formula & space group & case & functional & a [Å] & unit-cell parameter c [Å] & average bond length at the dopant site (3 nearest neighbors) [Å] & lattice volume change on a per-atom basis [%] \\
\hline
Pt2S2SeTe & P3m1 & Cl substituting for S (site 2 of 2), 1 in 8 & PBE+D3(BJ) & 3.769 & 9.617 & 2.582 & 1.245 \\